Computed values

Crystal & Symmetry & Functional & Remark & Formation energy per atom [eV per atom] & lab value \\
\hline
Ir3Si & Fm-3m, no. 225 & DFT-r2SCAN & - & 0.26 & Ir3Si (I4/mcm): formation enthalpy = -36.7 kcal/mol (298 K) \\
Pd3Ni3Ag2AuSn6 & R3 & vdW-DF2 & doubtful: it includes the strain energy of another functional's geometry & 0.08 & - \\
Cd2BeSe2Te & P3m1, no. 156 & DFT-r2SCAN & - & -0.66 & - \\
La4CoPdSn8 & Cm & vdW-DF-cx & doubtful: it includes the strain energy of another functional's geometry & -0.68 & - \\
MnIr & P4/mmm, no. 123 & MACE-MPA-0 (machine-learned potential) & - & -0.21 & - \\
ordered AlSe0.5S0.5 & P21/m, no. 11 & rev-vdW-DF2 & - & -0.86 & - \\
Ni4La2Mg3Ca & C222, no. 21 & DFT-HSE06 & doubtful: it includes the strain energy of another functional's geometry & -0.13 & - \\
RuCrTa2 & Fm-3m, no. 225 & SevenNet-l3i5 (machine-learned potential) & - & -0.30 & - \\